Calculated properties

SrFeCoP2 (I-4m2) | r2SCAN meta-GGA | R(450 nm): 36 % | R(550 nm): 43 % | R(633 nm): 47 % | R(650 nm): 47 %
Ca3AlP3 (Pnma) | r2SCAN meta-GGA | zz component of the Al electric-field-gradient tensor in its principal axis system: -0.53 ×10²¹ V/m² | quadrupole asymmetry parameter for aluminum: 0.58 | unsigned quadrupole coupling constant (QCC) of Al: 1.88 MHz | highest ν_NQR(Al): 0.533 MHz
Be2Ge2As3P (C2) | r²SCAN+SOC | split-off energy Δso: 0.25 eV | energy separation of the spin-split valence bands: 4 meV | valence-band spin-splitting constant: 0.30 eV Å | conduction-band spin splitting: 10 meV
FeAgSb6 (C2/m) | r²SCAN+rVV10 | bare plasma frequency ωpl: 2.26 eV | vF,rms: 4.06 ×10⁵ m/s | bulk resistivity × electron mean free path: 42.9 ×10⁻¹⁶ Ω m² | minimum unscreened plasma frequency: 2.16 eV | max. plasma freq.: 2.42 eV | ρλ product along the best axis: 36.5 ×10⁻¹⁶ Ω m²